Calculated properties

gaseous GeF2Br2, name: dibromodifluorogermane by G0W0@ωB97X-D3(BJ)//ωB97X-D3(BJ) → binding energy of occupied level 1 counted down from the HOMO, degenerate levels counted once 11.8 eV, binding energy of occupied level 2 counted down from the HOMO, degenerate levels counted once 12.2 eV, binding energy of occupied level 3 counted down from the HOMO, degenerate levels counted once 12.4 eV, binding energy of occupied level 4 counted down from the HOMO, degenerate levels counted once 13.4 eV, binding energy of occupied level 5 counted down from the HOMO, degenerate levels counted once 14.9 eV, binding energy of occupied level 6 counted down from the HOMO, degenerate levels counted once 15.4 eV
atomic H adsorbed on Si-terminated CoSi2(111) precovered with 0.7 iPr-dad per nm², 1.49 nm² cell, iPr-dad: 1,4-diisopropyl-1,4-diazabutadiene by RPBE//rev-vdW-DF2 (remark: the same calculation in rev-vdW-DF2 missed its lab check on clean surfaces; the clean surface's cell may differ in width) → coverage-induced change in adsorption energy from the clean surface (positive if weaker) 0.04 eV
TaSi2 (P6222), C40 structure, in tension along [2-1-10], other stresses relaxed by RPBE (remark: not checked against measurements) → engineering strain corresponding to the ideal tensile strength 17.5 %
bare Mo(110), band of the bend of SiH bonded to four Mo (2 modes per cell) at the reacting site after the step SiH2* → SiH* + H* (earlier: SiH4 dissociates at its bond to H, then the fragment gives H to the face), 1.1 nm² cell by r²SCAN+rVV10 (remark: not checked against measurements; the product may have lower forms) → infrared band strength per cell for out-of-plane polarisation 0.0 km/mol
the aqueous equilibrium [Co(H2O)6]²⁺ + C7H5O2⁻ ⇌ [Co(C7H5O2)(H2O)5]⁺ + H2O, ligand, in any protonation state: benzoate by PBE0-D3(BJ)/SMD//B3LYP-D4 with no outer waters (remark: the same calculation in ωB97M-V/SMD missed its lab check; the method's mean absolute error on like measurements is 10.0 log units) → binding constant expressed as log10 K at 25 °C 6.6
SiHCl₂ adsorbed on the Br-precovered (6.5 nm⁻²), Si-terminated (112) surface of tetragonal MoSi₂, A = 1.24 nm² by r²SCAN+rVV10//rev-vdW-DF2 (remark: the same calculation in rev-vdW-DF2 missed its lab check on clean surfaces; the surface itself rearranges; the layer rearranges into a higher form than its reference, and a lower one may exist; an adsorbed state may be short-lived; the layer has a lower arrangement that the search missed) → coverage-induced change in adsorption energy from the clean surface (positive if weaker) 0.86 eV
NbSi₂ (P6₂22, No. 180), Ru diffusion by exchange with a vacancy, on the Nb sublattice, in a pair with one Nb vacancy by r²SCAN (remark: not checked against measurements; an upper bound; activation energies built on it missed their lab check) → migration barrier Em (∥ [001]) 5.19 eV, upper bound on the 3D migration barrier 5.56 eV, peak energy of the highest impurity–vacancy exchange step, measured from the most strongly bound impurity–vacancy pair 4.27 eV
bilayer of ZrSSe (S-Zr-Se from the bottom) on GaSe sliding from AbbA BaC to AbbA CbA stacking, stacking listed bottom to top, anions in uppercase, layers strained to a common in-plane lattice constant by optB86b-vdW (remark: not checked against measurements) → unit cell length a 3.741 angstrom, change in the electrostatic potential discontinuity, top-side minus bottom-side vacuum 17.9 mV, switchable 2D polarization (half the absolute change in out-of-plane dipole moment per unit area) 0.079 pC/m
alpha-quartz GeO₂ (P3₁21, No. 152), substitutional F impurity at the O site (F_O), total magnetic moment 1 μB for q = 0 and 0 μB for q = -1, metastable configuration at q = 0 by HISS + one-dimensional multiphonon theory with HSE06 coupling (remark: one charge is never the lowest (negative U); it has rearranged away from the named sites; one vibration describes it poorly; from an extrapolated curve; other routes probably dominate; depends on where the coupling is taken; such values missed their lab check badly, and real capture can be far faster) → direct multiphonon-emission cross section for valence-band hole capture at room temperature, q = -1 2.5e-21 cm²
Pt₂Si (I4/mmm, No. 139), under uniaxial tension along [100], all other stress components relaxed by r²SCAN → minimum phonon frequency over q-points commensurate with a small supercell at a tensile strain of 9.4% (excluding acoustic modes at Γ, imaginary given as negative) 1.56 THz
Re (P6₃/mmc, No. 194), F interstitial (Fᵢ), energetically preferred site, F with 4 neighboring Re, referenced to F₂ gas by PBEsol on rescaled r²SCAN geometries (remark: not checked against measurements) → E_sol (no ZPE) 2.22 eV, energy of solution corrected for zero-point vibrations using r2SCAN frequencies 2.29 eV
amorphous In-Ga-O with In:Ga = 1:2, O atom (neighbours Ga at 1.86 Å (which has 4 O), In at 2.02 Å (4 O), In at 2.34 Å (5 O); 1.7 Å from the defect) at an O vacancy (charge +2; the missing O was bonded to 2 In and 1 Ga; nearest metals In at 1.6 Å, Ga at 2.6 Å, In at 2.6 Å, Ga at 3.1 Å and Ga at 3.6 Å) by r²SCAN with half a core hole (remark: such values missed their lab check; a learned potential made the glass; includes a lasting rearrangement of the glass) → O K-edge NEXAFS onset shift referenced to the same atom without the defect 0.55 eV, O K-edge XAS spectral centroid relative to that of the same atom in the absence of the defect 0.18 eV
InAl7N8 (Cm), Au on In's site, an ordered alloy by r²SCAN (remark: the spin is unsure) → μ_Au in the PAW sphere at defect charge state q = +1 0.73 Bohr magnetons, μ_Au in the PAW sphere at defect charge state q = 0 0.53 Bohr magnetons, μ_Au in the PAW sphere at defect charge state q = -1 0.29 Bohr magnetons
the gas-phase protolysis BCl2CH3 + HCl → BCl3 + CH4 by ωB97M-V//ωB97X-D3(BJ) → enthalpy change from reactants to products at 298 K -59.5 kJ mol⁻¹, reaction Gibbs free energy (T = 100 °C, p = 1 bar) -52.6 kJ mol⁻¹, reaction Gibbs free energy (T = 200 °C, p = 1 bar) -50.9 kJ mol⁻¹, reaction Gibbs free energy (T = 300 °C, p = 1 bar) -49.1 kJ mol⁻¹, reaction Gibbs free energy (T = 400 °C, p = 1 bar) -47.3 kJ mol⁻¹
isolated Ni(ads) on biaxially strained Cu(100) (ε = −3%, compressive) by transition-state theory on RPBE with r²SCAN+rVV10's prefactor (remark: not checked against measurements) → hopping rate per path in the easiest direction at 25 °C 17 s⁻¹, hopping rate per path in the easiest direction at 100 °C 3100 s⁻¹, hopping rate per path in the easiest direction at 250 °C 1.2e+06 s⁻¹, hopping rate per path in the easiest direction at 400 °C 3.3e+07 s⁻¹
MgZnO₂, Pmc2₁ phase, with 12.5% of Mg replaced by Zr (2.6 × 10^21 cm^-3), ordered (non-random) alloy, ordered array of neutral dopants, undoped-host r2SCAN cell, site point group Cs, SOC off by HSE06 on r²SCAN geometries (remark: not checked against measurements; the host is distorted throughout the cell; another form is close in energy, and other methods may prefer it) → calculated mean energy of the second-lowest impurity band in the gap above the valence band edge 3.67 eV, calculated onset of the second-lowest impurity band in the band gap above the VBM 2.98 eV, calculated upper edge of the second-lowest in-gap impurity band relative to the VBM 3.84 eV, occupancy of the second-lowest band of impurity states in the forbidden gap 100 %, Zr weight of the second-lowest in-gap impurity band 12 %, share on Zr's neighbours of the second-lowest impurity band in the gap 18 %
gas-phase dissociative electron attachment e⁻ + MgCp(SiMe3) → MgCp⁻ + SiMe3 by B2GP-PLYP-D3(BJ)//ωB97X-D3(BJ) (remark: not checked against measurements) → thermochemical threshold Eth(0 K) 1.51 eV
baddeleyite-type HfO₂, defect pair of a substitutional Nb impurity at the Hf site and a H interstitial (Nb_Hf–Hᵢ), q = 0 by r²SCAN (remark: such values missed their lab check, which had only other elements; the frozen core may make Hf's shifts 10 to 20% too large) → Hf 4f XPS binding energy shift from the pristine host (initial-state approximation, one atom 2.8 Å away from the defect center) 0.12 eV, Hf 4f XPS binding energy shift from the pristine host (initial-state approximation, one atom 3.2 Å away from the defect center) -0.01 eV, Hf 4f XPS binding energy shift from the pristine host (initial-state approximation, one atom 3.4 Å away from the defect center) 0.03 eV, Hf 4f XPS binding energy shift from the pristine host (initial-state approximation, one atom 3.6 Å away from the defect center) 0.12 eV, initial-state Hf 4f BE shift vs. pristine bulk (one atom at 3.7 Å from the defect center, lower-valued of 2 distinct environments there) -0.15 eV, Hf 4f BE(defective) − BE(pristine), initial state only, single atom, higher-valued of 2 kinds of site at 3.7 Å from the defect centre 0.01 eV
clean ZrN(100) surface, ordered monolayer of the amine C12H27N (R-NH2 → RNH2*, R = dodecyl), packing density 3.82 molecules/nm², 2 per supercell by optB88-vdW on rev-vdW-DF2 geometries (remark: this kind of calculation missed its lab check; such changes were mostly too negative; noisy by about 0.05 eV; its size may be too small, as electrons can leak through the layer) → WF shift vs. uncoated substrate -1.10 eV
Cs adatom on a free-standing GaS monolayer containing a single top-layer S vacancy, at the site where it settles coming from above, 63 atoms per repeat unit of the sheet by r²SCAN+rVV10 → absolute HOMO level on the vacuum scale, atom side -3.70 eV, lowest unoccupied eigenvalue aligned to the electrostatic vacuum potential on the atom's side -3.08 eV
amorphous In-Ga-O with In:Ga = 2:1, Ga atom (bonded to 4 O; 3.11 Å from the defect) at interstitial H (charge -1; as H on metal; nearest metals Ga at 1.5 Å, In at 2.5 Å, Ga at 2.6 Å, Ga at 3.1 Å and In at 3.4 Å) by r²SCAN (remark: not checked against measurements; a learned potential made the glass; usually not the lowest form at this charge; includes a lasting rearrangement of the glass; without the cell's charged background, about 0.2 eV higher per unit of positive charge; with the core hole its sign may differ) → initial-state Ga 1s core-level binding energy shift relative to the Ga average in the defect-free film 0.02 eV, initial-state Ga 1s core-level shift (CLS) from the same atom's binding energy in the pristine structure 0.26 eV
the gas-phase ligand exchange SiH2(CH3)(N(CH3)2) + SiH4 → SiH3N(CH3)2 + SiH3CH3 by r²SCAN-D4//ωB97X-D3(BJ) (remark: not checked against measurements) → enthalpy change from reactants to products at 298 K 6.2 kJ mol⁻¹
Rh (Fm3̄m, No. 225), cleavage through a sheet of interstitial H in the (111) plane, H coverage of the plane 31.98 atoms nm⁻² or 2 per primitive 1×1 cell, no net cell charge, cleavage through a 2.19 Å interlayer gap by r²SCAN+rVV10 on r²SCAN geometries (remark: the guests' form in the crystal is probably only metastable) → segregation energy per H atom from the bulk to the relaxed fracture surface (negative for an embrittler) -0.78 eV, relaxed (W_sep − W_sep,pure)/W_sep,pure -75.4 %
amorphous ZrF₄ model, reaction Zr(OCH3)3* + F* → Zr vacancy + ZrF(OCH3)3(g) at a top Zr atom (originally bonded to 6 F), cell area 1.39 nm² by r²SCAN+rVV10 (remark: not checked against measurements; a state may be metastable; one site of one small amorphous model) → E_des of the etch product 3.79 eV